First-principles data

Task: estimate the RPBE ΔSCF on r²SCAN+rVV10 geometries result for a surface Ir atom (bonded to 9 Ir, and to Ru of the adsorbate; 1.2 Å below the adsorbate-free surface's top heavy atom; one of 2 alike) beside the adsorbed product of the step Ru(EtCp)2 → Ru(EtCp)* + EtCp* on Ir(111), with a quarter layer of O in fcc hollows (2×2) (coverage 0.98 per nm²) (remark: its lab check passed, but had no case like this; the product may have lower forms).
Answer: EB(Ir 4f7/2) (EF = 0, calibrated to one experimental line) 60.33 eV and Ir 4f7/2 binding energy shift relative to the substrate peak -0.48 eV